crystal & system & method & remark & a$_{iso}$(¹⁴N) [MHz] & nitrogen-14 anisotropic hyperfine parameter (A∥ − a)/2 [MHz] \\
\hline
beta-Si$_{3}$N$_{4}$ & oxygen–hydrogen complex (O$_\text{i}$–H$_\text{i}$), charge 0, spin 1/2, about C1 symmetry, nucleus: N with 3 Si at 1.74 Å, 2.53 Å from the atom with the most spin & r2SCAN on HSE06 geometries & this charge is never the stable one; in a test radical the isotropic part was over 25% off the all-electron value & 4.16 & 3.62 \\